monoclinic Ca3PdNi (010) surface in P21/m, No. 11, 6.2 Å thin film by optB88-vdW -> N(E) within ~0.2 eV of EF 0.403 states/eV per atom
tetragonal Ni2CuAl (100) surface in I4/mmm, No. 139, 5.6 Å thin film by r2SCAN+rVV10 -> N(E) within ~0.2 eV of EF 0.424 states/eV per atom
tetragonal Sc3PdAg2 in P4/mmm, No. 123 by HISS -> N(E) within ~0.2 eV of EF 0.573 states/eV per atom
Ta3Mo in Pmma, (100) surface, 11.5 Å film by r2SCAN -> N(E) within ~0.2 eV of EF 1.042 states/eV per atom